Compound & Symmetry & Case & Theory & Remark & Result \\
\hline
ScNbO4 (scandium niobium oxide) & Pnc2, No. 30 & hole transport & HSE06+SOC & The holes are so heavy that they may hop rather than move in bands, which the calculation assumes & S at carrier concentration 1e+18 cm⁻³ and T = 300 K 767 μV K⁻¹; S at carrier concentration 1e+19 cm⁻³ and T = 300 K 569 μV K⁻¹; S at carrier concentration 1e+20 cm⁻³ and T = 300 K 371 μV K⁻¹; S at carrier concentration 1e+21 cm⁻³ and T = 300 K 179 μV K⁻¹ \\
GeS2 & I-42d, No. 122 & - & r2SCAN & - & rms deviation of sulfur atoms from their equilibrium positions along one axis at 0 K 5.7 pm; rms deviation of sulfur atoms from their equilibrium positions along one axis at 300 K 12.3 pm; rms deviation of germanium atoms from their equilibrium positions along one axis at 0 K 4.3 pm; rms deviation of germanium atoms from their equilibrium positions along one axis at 300 K 10.5 pm \\
ScTiSbO6 & P-31c, No. 163 & hole transport & HSE06+SOC & - & S at carrier concentration 1e+18 cm⁻³ and T = 900 K 866 μV K⁻¹; S at carrier concentration 1e+19 cm⁻³ and T = 900 K 667 μV K⁻¹; S at carrier concentration 1e+20 cm⁻³ and T = 900 K 469 μV K⁻¹; S at carrier concentration 1e+21 cm⁻³ and T = 900 K 273 μV K⁻¹ \\
griceite (LiF) & - & - & r2SCAN & - & specific heat at constant volume at 298 K 1.54 J g⁻¹ K⁻¹ \\